With RPA on RPBE's orbitals, for r2SCAN's lowest face, we obtain for GaNiSn (F-43m) an E_surf (RPA) of 1.27 J m⁻². With r²SCAN, we obtain for a (010)-oriented BBaFO4Si surface (Cc) (remark: a learned potential puts a cut that couldn't be used 0.10 J/m² lower) a semilocal IP of 7.40 eV and a semilocal electron affinity χ = E_vac − EC of 0.82 eV. Calculations on Ir2O9Sr4 (P321) with r²SCAN yield a formation energy per atom of -2.12 eV/atom. Calculations on BaNiS2Se2Sn (P4/nbm) with r²SCAN yield a G-modulus of 14 GPa and an elastic modulus of 36 GPa. Calculations on B8Hf3KO2Sc2 (P-6m2) with r²SCAN yield a bulk modulus B0 of 189 GPa. With r²SCAN, we obtain for a (21-31)-oriented GaLuO6Sr3 surface (R-3c) (remark: may be polar) a surface energy σ of 1.33 J m⁻². Calculations on SSe2Ti (P2_1/m) with r²SCAN yield a formation energy per atom of -1.01 eV/atom. Calculations on the (010) surface of SrLaMnSbO6 (Pc) with r²SCAN (remark: on (010), next to Mn and O) yield an activation barrier Ea for dissociative adsorption of H2(g) calculated with the r2SCAN functional of 0.77 eV and a r2SCAN saddle-point energy for H2 dissociation of 0.77 eV.